Within r²SCAN+rVV10, the (100) surface of AgGaSi2P4 in Pc (remark: may be polar) is found to have an E_surf of 0.98 J m-2.
MgWMo2N6 in R3m (temperature: 300) was studied in Boltzmann equation in r²SCAN, where its r2SCAN direction-averaged lattice thermal conductivity κL at room temperature equals 76.1 W/(m·K), its smallest eigenvalue of the κL tensor at room temperature (r2SCAN-BTE) equals 30.09 W/(m·K), its ratio of maximum to minimum directional lattice thermal conductivity at room temperature from the Boltzmann transport equation with the r2SCAN functional equals 3.29, its r2SCAN BTE mode-averaged phonon linewidth normalized by frequency at room temperature equals 0.31 % and its ratio of coherence conductivity κc to total lattice thermal conductivity κL at room temperature (BTE with the r2SCAN functional) equals 0.10 %.
Within r2SCAN meta-GGA, Na2AlTaO5 in Pnma is found to have a volume per atom of 12.0 Å³/atom.
NiCr4Te4 in P-43m was studied in r2SCAN meta-GGA, where its mass density equals 6.52 g/cm³, its energy above the convex hull of competing phases equals 103 meV atom⁻¹, its atomisation energy per atom equals 3.32 eV per atom and its D(EF) equals 0.45 per eV per atom.